DFT results

gaseous Mo(OEt), name: ethoxomolybdenum
functional: binary-encounter-Bethe (BEB) theory on Hartree-Fock orbitals with an ωB97M-V threshold
remark: not checked against measurements; Hartree-Fock's electronic state may differ from DFT's
total electron ionization cross section at 8 eV: 0.176 Å²
total electron ionization cross section at 10 eV: 0.641 Å²
total electron ionization cross section at 12 eV: 1.38 Å²
total electron ionization cross section at 15 eV: 2.84 Å²
total electron ionization cross section at 20 eV: 5.50 Å²
total electron ionization cross section at 30 eV: 9.10 Å²

surface reaction CH2C(C)C(C)CHO(ads) + O(ads) → CH2C(C)C(C)CO(ads) + OH(ads) on Ru(0001)
functional: harmonic transition-state theory on RPBE//rev-vdW-DF2
log₁₀(k1/s⁻¹), forward step, per site with θ = 1 for each adsorbed reactant, T = 200 °C: -4.0
log₁₀(k1/s⁻¹), forward step, per site with θ = 1 for each adsorbed reactant, T = 300 °C: -1.0
log₁₀(k1/s⁻¹), forward step, per site with θ = 1 for each adsorbed reactant, T = 400 °C: 1.2
log10 kb (s⁻¹ per site, unit coverages) at 300 °C: 2.9

amorphous indium gallium oxide with an atomic In:Ga ratio of 1:2, O atom (bonded to 2 In and 1 Ga; 3.94 Å from the defect) at interstitial H (charge +1; as a hydroxyl; nearest metals Ga at 2.4 Å, In at 2.5 Å, Ga at 2.6 Å, In at 2.7 Å and Ga at 2.8 Å)
functional: DFT (r2SCAN)
remark: not checked against measurements; a learned potential made the glass; without the cell's charged background, about 0.2 eV higher per unit of positive charge; with the core hole its sign may differ
O 1s XPS binding energy shift (initial-state approximation) referenced to the mean of all O sites in the defect-free film: -0.10 eV
change in the atom's initial-state O 1s binding energy on introducing the defect: 0.08 eV

Cl/Si(100)-(2×1) (1 ML, one Cl per dimer atom), F atom (in F4Hf; bonded to Hf, and to Si of the surface) of reacted HfF4 (turned into ClF4Hf (with Cl from the slab, on Si)), adsorbed at a surface density of 0.85 × 10¹⁴ per cm²
functional: PBEsol ΔSCF on r2SCAN+rVV10 geometries
remark: not checked against measurements; other products may be lower
F 1s binding energy shift relative to F bonded to Hf in gas-phase HfF4: -0.82 eV